product complex (PC) for the ligand exchange HfF₄(g) + SiH₂I₂(g) → HfF₃I(g) + SiH₂FI(g), spin multiplicity 1 / ωB97X-D3(BJ) / r(Hf–F) of the scissile bond 2.39 angstrom / Hf–F Mayer BO (bond cleaved in the reaction) 0.18 / r(Si–I) of the scissile bond 3.90 angstrom / Si–I Mayer BO (bond cleaved in the reaction) 0.00 / r_Hf–I (bond formed during the reaction) 2.70 angstrom / Mayer bond order of the Hf–I bond formed in the reaction 1.03
the gas-phase protolysis Hf(CH3O)3F + HF → Hf(CH3O)2F2 + CH3OH / ωB97X-D3(BJ) / length of the new hafnium–fluorine bond in the first reaction product 1.93 angstrom / BO_Mayer(Hf–F) of the new bond in product 1 0.93 / q_Hf (Hirshfeld, product 1) 0.95 e / new H–O bond length in the second product 0.96 angstrom / Mayer bond order (MBO) of the newly formed H–O bond in the second product 0.98